DFT results

Pd7Cu3 (space group C2/m), neutral Pd vacancy (site 1 of 4), 30-atom cell, Pd-rich
functional: MACE-MPA-0 (machine-learned potential)
formation energy E_f: 1.25 eV

La3Pt2Zn4 (space group C2/m, monoclinic), neutral O in an interstitial position, 27-atom cell, from the pure elements
functional: DFT-r2SCAN
formation energy E_f: -4.31 eV

InGaAs2 (space group P-4m2), neutral Ga-on-In antisite, 32-atom cell, from the pure elements
functional: DFT (LDA)
remark: doubtful: it includes the strain energy of another functional's geometry
formation energy E_f: -0.09 eV

Mg3Ga13 (space group Amm2, orthorhombic), neutral Mg vacancy (next to 10 Ga and 2 Mg), 32-atom cell, Mg-rich
functional: DFT-HSE06
remark: doubtful: it includes the strain energy of another functional's geometry
formation energy E_f: 0.41 eV

AuCu14Al (space group Amm2, orthorhombic), neutral Au-on-Cu antisite (site 2 of 7), 48-atom cell, from the pure elements
functional: DFT-HSE06
remark: doubtful: it includes the strain energy of another functional's geometry
formation energy E_f: 0.05 eV

SrPd3CuB (space group P6/mmm, hexagonal), neutral Pd vacancy, 36-atom cell, from the pure elements
functional: DFT-HSE06
remark: doubtful: it includes the strain energy of another functional's geometry
formation energy E_f: 2.45 eV

InGa2P3 (space group P2), neutral Ga-on-P antisite (next to 2 Ga and 2 In), 24-atom cell, from the pure elements
functional: DFT-PBEsol
remark: doubtful
formation energy E_f: 1.95 eV

Ga4Al3As7 (space group P1, triclinic), neutral Al-on-Ga antisite (site 1 of 2), 42-atom cell, from the pure elements
functional: DFT-r2SCAN
formation energy E_f: -0.35 eV

ScZrNi2 (space group Fm-3m, cubic), neutral Sc-on-Ni antisite, 32-atom cell, from the pure elements
functional: mBEEF
remark: doubtful: it includes the strain energy of another functional's geometry
formation energy E_f: 2.56 eV

HfSn4S9Se, neutral S vacancy (site 2 of 9) in a sheet, 30-atom cell, from the pure elements
functional: DFT-HSE06
formation energy E_f: 1.78 eV

Ta5MoN6 (space group P31m), neutral H interstitial, 36-atom cell, from the pure elements
functional: SevenNet-l3i5 (machine-learned potential)
formation energy E_f: 1.14 eV

K2LaO6I (space group Fm-3m, cubic), neutral I interstitial, 40-atom cell, from the pure elements
functional: r2SCAN+rVV10
remark: doubtful: it includes the strain energy of another functional's geometry
formation energy E_f: 6.25 eV